First-principles data

formula; space group; theory; hole effective mass mh* harmonically averaged over directions [m₀]; G_Hill [GPa]; polycrystalline Young's modulus (Hill) [GPa]; elastic modulus C11 [GPa]; elastic modulus C12 [GPa]
SnSi4C5; P3m1, No. 156; GFN1-xTB (tight binding); 1.085; 121.4; 302.7; 398.8; 123.0